Computed values

Crystal  Symmetry  Functional  Result
Nb4CN2  I-4m2  PBEsol  density of states N(E) averaged over approximately EF ± 0.2 eV 0.468 states/eV per atom; VRH shear modulus G 158.2 GPa; E_VRH 401.6 GPa; elastic stiffness constant C11 647.0 GPa; elastic stiffness constant C12 105.2 GPa; elastic stiffness constant C13 135.0 GPa
Ba₂Al₃Ge (barium aluminum germanide)  P6̄m2  optB86b-vdW  density of states N(E) averaged over approximately EF ± 0.2 eV 0.696 states/eV per atom